Cr2Ga3Si (space group Cmcm) by r2SCAN → formation energy from the elements -0.07 eV per atom
Ga$_2$MnO$_6$Sr (space group P2$_1$/c, #14) by r²SCAN+U → formation energy from the elements -2.29 eV per atom
GaLiN$_2$Zn (space group P6$_3$mc, #186) by r2SCAN → formation energy from the elements -0.42 eV per atom
BaSe$_4$V (space group P31c, #159) by r2SCAN → formation energy from the elements -1.24 eV per atom
cubic CoSe$_2$ by vdW-DF-cx → formation energy from the elements -0.35 eV per atom [lab value: formation enthalpy -105.5 kJ/mol (298.15 K, selected mean of calorimetric and electrochemical cell values)]
Hg4SiO4 (space group P-421c) by r²SCAN+rVV10 → formation energy from the elements -1.17 eV per atom
NaCuHfS3 (space group Cmcm) by r2SCAN → formation energy from the elements -1.40 eV per atom
Co2NbMoS6 (space group P63/mmc) by r²SCAN+rVV10 → formation energy from the elements -0.76 eV per atom
Al$_2$O$_5$Ta (space group P1, #1) by r2SCAN → formation energy from the elements -3.10 eV per atom
MoP (space group Pnma, #62) by r2SCAN → formation energy from the elements -0.61 eV per atom
C$_2$ReW (space group Imm2, #44) by r2SCAN → formation energy from the elements -0.03 eV per atom
SrY2ZnO5 (space group P21/m) by r²SCAN+rVV10 → formation energy from the elements -3.20 eV per atom
Rb3LiMn2ScF11 (space group Fmmm) by r²SCAN+U → formation energy from the elements -3.30 eV per atom
AsBiFe$_2$O$_6$ (space group Cmc2$_1$, #36) by r²SCAN+U → formation energy from the elements -1.49 eV per atom
C$_2$N$_4$Zr (space group Pbcn, #60) by r²SCAN+rVV10 → formation energy from the elements -0.65 eV per atom
RbVO2 (space group Ima2) by r²SCAN+U → formation energy from the elements -2.12 eV per atom
Ba$_2$O$_7$Sb$_2$ (space group Imma, #74) by r2SCAN → formation energy from the elements -2.24 eV per atom
FIr$_2$O$_3$ (space group P321, #150) by r2SCAN → formation energy from the elements -0.88 eV per atom
AuHfMoNb (space group P4/nmm, #129) by r2SCAN → formation energy from the elements -0.25 eV per atom
Pd$_3$Si$_3$Ti (space group P2$_1$/m, #11) by r2SCAN → formation energy from the elements -0.52 eV per atom
Bi (space group I41/amd), no spin by r²SCAN+rVV10 → formation energy from the elements 0.07 eV per atom
In$_2$S$_5$Zn$_2$ (space group P3m1, #156) by r²SCAN+rVV10 → formation energy from the elements -0.78 eV per atom
V2SiO4 (space group Fd-3m) by HSE06 → formation energy from the elements -2.72 eV per atom
AuMnNbSiSn (space group Pm, #6) by r2SCAN → formation energy from the elements -0.24 eV per atom
FeNiAs2 (space group P21/m) by r2SCAN → formation energy from the elements -0.18 eV per atom
GeMn$_3$Rh$_4$ (space group Im-3m, #229) by r²SCAN+rVV10 → formation energy from the elements -0.54 eV per atom
CoMnO$_5$Y (space group Pbam, #55) by r²SCAN+U → formation energy from the elements -2.36 eV per atom
Ga$_3$MoZr (space group C2, #5) by PBEsol → formation energy from the elements -0.37 eV per atom
Cr1 La1 O6 Y1 (space group P-1) by r2SCAN → formation energy from the elements -3.02 eV per atom
Bi$_2$O$_3$ (space group R3, #146) by r2SCAN → formation energy from the elements -1.11 eV per atom [lab value: Bi2O3 (P21/c): formation enthalpy -573.9 kJ/mol]
H$_2$Hf$_3$Mg$_2$N$_8$Ta$_2$ (space group Fmmm, #69) by r2SCAN → formation energy from the elements -1.27 eV per atom
Fe$_{11}$O$_{16}$ (space group R-3m, #166) by r²SCAN+U → formation energy from the elements -1.65 eV per atom